* (0 1 0) CaMg5Ag2 surface (space group Immm, #71), film thickness 13.0 Å: r2SCAN+D3(BJ)-ATM γ_surf 0.9 J m-2
* (1 1 0) Li2O surface (space group Fm-3m, #225), film thickness 14.6 Å: vdW-DF3-opt1 electron affinity (EA) 1.7 eV
* (1 1 0) ordered CoIn0.2Al0.8 surface (space group P4/mmm, #123), film thickness 6.0 Å: GGA-PBEsol theoretical bandgap 0.0 eV
* Sc3PtNi2 (space group P4/mmm, #123): MACE-MPA-0 (machine-learned potential) lowest zone-centre optic mode frequency (negative when imaginary) 75.09 cm-1
* FrRb2Ag3As2 (space group R-3m, #166), Va(Rb)⁰ center, relative to the pure elements, supercell of 32 atoms: r²SCAN formation enthalpy 2.1 eV
* SnTeS4 (space group Pmn21, #31), 2D sheet, thickness of 4 layers: r2SCAN+D3(BJ) (remark: doubtful) average electron effective mass 0.45 m_0
* Pb3Sn3S4Se2 (space group P3m1), neutral Se vacancy (next to 3 Pb and 3 Sn), 36-atom cell: HSE (remark: doubtful: the cells may differ in a second way, such as a distortion that only some of them made, so their differences needn't come from the stated change) theoretical largest gap near E_F 0.630 eV, theoretical HOMO-LUMO energy gap ΔE_HL 0.630 eV
* (0 1 0) ordered Cd0.5Hg0.5S surface (space group Pmc21, #26), film thickness 21.5 Å: HSE ionization potential 6.4 eV
* ordered Nb2Se1.5S1.5 (space group Pm, #6): PET-OMat-S (machine-learned potential) ΔE_f -0.9 eV per atom
* (0 1 0) ordered AlAs0.4Sb0.6 surface (space group Cm, #8), film thickness 8.4 Å: HSE ionization potential 5.5 eV
* YBiMo2N6 (space group C2/c, #15): DSH median energy of optical transitions 5.734 eV
* MgY4Ga3 (space group P4/mmm, #123), Va(Mg)⁰ center, relative to the pure elements, supercell of 32 atoms: DFT-LDA (remark: doubtful: it includes the strain energy of another functional's geometry) formation enthalpy 0.7 eV
* Sb2S2Te (space group R3m, #160), 2D sheet, thickness of 2 layers: vdW-DF3-opt2 (remark: doubtful) ionization potential 4.6 eV
* TaNi4P2 (space group P42/mnm, #136): GGA-PBEsol ΔE_f -0.7 eV per atom
* TiPd3 (space group I4/mmm, #139), Cu(Pd) center (site 2 of 2), 1 out of 24: r²SCAN lattice parameter a 3.876 Å, c-axis length 7.850 Å, average nearest-neighbor distance at the 12-coordinate dopant site 2.727 Å, volumetric strain based on volume per atom -0.627 %
* (0 1 0) Cu2ZnSnSeTe3 surface (space group Cm, #8), film thickness 12.7 Å: r²SCAN electron affinity (EA) 4.3 eV
* HfSbTe (space group Immm), (100) surface, 3.8 Å film: AM05 (remark: doubtful: it includes the strain energy of another functional's geometry) γ_surf 0.9 J m-2
* (1 1 0) TiCrMnAl surface (space group F-43m, #216), film thickness 4.2 Å: GGA-PBEsol theoretical bandgap 0.0 eV
* NbPt2 (space group Immm), Cd substituting for Pt, 1 in 18: LAK (remark: doubtful: it includes the strain energy of another functional's geometry) substitution energy 1.3 eV
* NbCrTe5 (space group P21/m, #11): DFT-LDA (remark: doubtful: it includes the strain energy of another functional's geometry) ΔE_f -0.2 eV per atom
* C15 TaCr2, Mo(Ta) center, dopant: Mo, 25%: HISS D(E) averaged from about 0.4 eV below to about 0.4 eV above E_F 0.657 states/eV per atom
* (10-11) Fe5Co2 surface (space group R-3m, #166), film thickness 10.1 Å: GGA-PBEsol γ_surf 3.1 J m-2
* Pt2PdSe6 (space group P-31m, #162), 2D sheet, thickness of 2 layers: GGA-PBEsol electron affinity (EA) 4.8 eV
* Cd2SSe (space group I-42d), neutral Se-on-S antisite, 40-atom cell: HSE12 theoretical largest gap near E_F 2.094 eV, theoretical HOMO-LUMO energy gap ΔE_HL 2.094 eV
* (0 0 1) B-Ta2O5 surface (space group C2/c, #15), film thickness 13.4 Å: r²SCAN γ_surf 1.8 J m-2
* BiInS3 (space group Pnma, #62), Cd(Bi) center, 1 out of 8: r2SCAN+D3(BJ)-ATM+SOC (remark: doubtful: it includes the strain energy of another functional's geometry) substitution energy 0.9 eV
* L12 Mg3In (space group Pm-3m): DFT-LDA D(E) averaged from about 0.4 eV below to about 0.4 eV above E_F 0.378 states/eV per atom
* NiCu5Al6 (space group Cmmm): HSE12s theoretical bandgap 0.0 eV
* Sc4ZrZn (space group P4/mmm, #123): r2SCAN+D3(BJ)-ATM volume 22 Å³/atom
* Ge7Si4C3 (space group R3m, #160), Va(Ge)⁰ center (site 2 of 7), relative to the pure elements, supercell of 42 atoms: r2SCAN+SOC (remark: doubtful: it includes the strain energy of another functional's geometry) formation enthalpy 1.6 eV
* MnP-type IrSi (space group Pnma), (110) surface, 8.4 Å film: SOGGA D(E) averaged from about 0.2 eV below to about 0.2 eV above E_F 0.466 states/eV per atom
* (11-20) NiCuAl3 surface (space group R3m, #160), film thickness 4.2 Å: r²SCAN work function 4.5 eV